{"formula": "gaseous Sn(O)H⁺", "case": "singlet, rearranged, cation of: hydridooxotin", "xc": "ωB97X-D3(BJ)", "zero-point energy [eV]": 0.300}
{"formula": "(0001) face of ruthenium with 25% of its hcp hollows filled by oxygen in a 2×2 superstructure", "case": "C atom (bonded to 2 H, C and Ru, and to Ru of the surface) of intact adsorbed (2,4-dimethylpentadienyl)(ethylcyclopentadienyl)ruthenium, surface coverage 0.99 nm⁻²", "xc": "PBEsol ΔSCF on r2SCAN+rVV10 geometries", "remark": "its lab check passed, but had no case like this", "core-level C 1s binding energy (from the Fermi level, calibrated to one measured line) [eV]": 284.14}
{"formula": "amorphous SiO2 with one OH group to six Si (modelled as Si36O75H6)", "case": "one Xe atom, at one cell's bottleneck, in a ring of 10 Si and 10 O atoms, centred 1.85 Å from the nearest atom of the undisturbed glass, closest contact Xe to H 2.86 Å", "xc": "transition-state theory on r2SCAN+rVV10", "remark": "not checked against measurements; the glass is a bond-switching model; uncertain by an order of magnitude or more; a real film may be far more permeable", "log10 of the permeability in mol/(m s Pa) (that cell's, dilute gas, 25 °C)": -57.3, "log10 of the permeability in mol/(m s Pa) (that cell's, dilute gas, 200 °C)": -41.4, "log10 of the permeability in mol/(m s Pa) (that cell's, dilute gas, 400 °C)": -33.3}
{"formula": "3C-SiC", "sg": "F-43m, no. 216", "case": "Ta dopant on a Si site, q = +1, without phonon-carrier scattering", "xc": "HSE06 (partly with r2SCAN force constants) + T-matrix and Boltzmann transport", "remark": "the same calculation in r2SCAN missed its lab check on dopants that give free carriers; the defect's scattering is probably a little low; from a small supercell, whose images affect the defect strongly", "threshold defect concentration (lowering the lattice thermal conductivity at 300 K by 10%) [cm⁻³]": 1.1e+18, "threshold defect concentration (lowering the lattice thermal conductivity at 300 K by 50%) [cm⁻³]": 3.2e+19}
{"formula": "theta-Al2O3", "case": "O vacancy, charge -1, spin 1/2, on the O site with 3 Al at a mean 1.79 Å, about Cs symmetry, nucleus: Al with 5 O at 1.89 to 2.07 Å, with the most spin", "xc": "r2SCAN on HSE06 geometries", "remark": "the isotropic part lacks core polarization", "isotropic ²⁷Al hyperfine coupling a [MHz]": 787, "axial ²⁷Al hyperfine coupling b (A∥ = a + 2b) [MHz]": 21.8}
{"formula": "ferroelectric t-PbTiO3(001) (P4mm) between (001)-oriented platinum plates with no voltage across them", "case": "17 cation planes thick, ending in TiO2, at -3% biaxial strain, fcc Pt strained to fit the film, abrupt single-domain model, planes counted from the interface that the polarization points away from", "xc": "r2SCAN+rVV10", "remark": "not checked against measurements", "mean cation Bader charge in cation plane 7 [e]": 2.26, "mean cation Bader charge in cation plane 8 [e]": 1.42, "mean cation Bader charge in cation plane 9 [e]": 2.26, "mean cation Bader charge in cation plane 10 [e]": 1.42, "mean cation Bader charge in cation plane 11 [e]": 2.26, "mean cation Bader charge in cation plane 12 [e]": 1.42}
{"formula": "gaseous SbHF", "case": "name: fluorohydridoantimony", "xc": "ωB97X-D3(BJ)", "Hirshfeld charge on the Sb atom [e]": 0.33, "Hirshfeld charge on the H atom [e]": -0.06, "Hirshfeld charge on the F atom [e]": -0.27, "Hirshfeld spin population on the Sb atom": 0.92, "Hirshfeld spin population on the H atom": 0.02, "Hirshfeld spin population on the F atom": 0.06}
{"formula": "gas-phase dissociation CrO2H(OiPr)⁺ (rearranged) → Cr(O)H(OiPr)⁺ + O", "xc": "ωB97M-V//ωB97X-D3(BJ)", "remark": "not checked against measurements; the double hybrid and the other functionals disagree", "dissociation energy at 0 K [eV]": 5.99}
{"formula": "gaseous Y(EtCp)3", "case": "name: tris(ethylcyclopentadienyl)yttrium", "xc": "ωB97M-V without VV10//ωB97X-D3(BJ)", "dipole moment [D]": 1.11}
{"formula": "O vacancy with added H near the interface of SiO2 on the polar faces of GaN", "case": "depth 0.7 Å in a-SiO2 from interface 1 with the Ga face (0001) of GaN", "xc": "TASK", "remark": "one site in one model; a metastable level in HSE06; includes a wider rearrangement of the stack; the same calculation in HSE06 missed its lab check", "transition level above valence band of GaN (0/-1) [eV]": 1.98}
{"formula": "TiO2 in the rutile structure with Ge occupying 1 of the Ti sites in 8 formula units", "case": "(110) film clamped to the lattice of SnO2, space group P1, the ideal rutile cell's axes a ≤ b, single domain at 0 K and fixed strain", "xc": "GGA-PBEsol", "remark": "the same calculation in r2SCAN+rVV10 missed its lab check; for one orientation of the dopants; the cell is polar, so this may be a frozen ferroelectric's response; undoped rutile TiO2 comes out much too soft", "lowest principal static permittivity": 55.0, "middle principal static permittivity": 68.2, "highest principal static permittivity": 149}
{"formula": "gaseous LaCl3(PH3)", "case": "name: trichloro(phosphine)lanthanum", "xc": "ωB97X-D3(BJ)", "zero-point energy [eV]": 0.808, "lowest harmonic wavenumber [cm-1]": 16, "highest harmonic wavenumber [cm-1]": 2530}
{"formula": "RuAl (CsCl prototype), Σ3 (112)[1-10] symmetric tilt GB, C interstitial", "case": "areal solute density 1/0.87 nm⁻²", "xc": "GGA-PBEsol", "remark": "not checked against measurements", "Rice-Wang change in the work of separation per solute atom (negative if embrittling) (solute at its most stable site on either fracture surface) [eV]": -0.32}
{"formula": "TiN (100), bare", "case": "(1-ethyl-1,4-cyclohexadiene)(ethylbenzene)ruthenium adsorbed on a full inhibitor layer of acetylacetone (enol) (bound by Hacac → C5H7O2* + ½ H2; 3.4 per nm²), 1.78 nm² surface unit cell, gas-phase pressure of 10 Pa", "xc": "transition-state theory on r2SCAN+rVV10", "remark": "not checked against measurements; with estimated vibrations", "log10 of the equilibrium fractional coverage by the intact molecule, ignoring reactions (250 °C)": -9.3}
{"formula": "bare Cu(111)", "case": "reaction Ru(tmm)(CO)3 → Ru(CO)3* + tmm* (Ru(tmm)(CO)3 = tricarbonyl(trimethylenemethane)ruthenium) at a full inhibitor layer of hexanethiol (bound by HexSH → C6H13S* + ½ H2; 6.1 per nm²), less one molecule per cell,, 1.48 nm² cell", "xc": "optB88-vdW//r2SCAN+rVV10", "remark": "not checked against measurements; a surface atom is drawn up, over an unknown barrier; from a constrained structure, not a true saddle", "transition-state energy (relative to the separated reactants) [eV]": 3.36, "activation barrier (from the adsorbed state) [eV]": 4.11, "shift of the transition-state energy by the inhibitor (inhibited less uninhibited surface, each at its best site) [eV]": 3.46}
{"formula": "CuAl2", "sg": "I4/mcm", "case": "(100) surface, outer planes as cut: Cu2/Al2/Al2/Cu2 at depths of 0.0/1.0/2.1/3.0 Å, axes: 6.0 × 6.0 × 4.9 Å", "xc": "rev-vdW-DF2", "remark": "not checked against measurements", "surface energy (at mid-range chemical potentials) [J/m2]": 1.7, "surface energy (Al-poor limit) [J/m2]": 1.7, "surface energy (Al-rich limit) [J/m2]": 1.8}